With optB88-vdW, we obtain for rhombohedral MgY4ScIr2 (space group #166) (remark: doubtful: it includes the strain energy of another functional's geometry) an E_form of -0.42 eV per atom. Calculations on Ge3C5 (space group P-43m) with PBEsol (remark: without LO-TO splitting) yield a maximum zone-center phonon frequency (no LO-TO splitting) of 835 cm^-1. Calculations on InGa2AlS6 (space group R3) with PBEsol (remark: without LO-TO splitting) yield a maximum zone-center phonon frequency (no LO-TO splitting) of 373 cm^-1. With PBE+U, we obtain for CuZnFeF6 (space group P42nm) a highest spin magnetic moment among all atomic sites of 3.930 μB.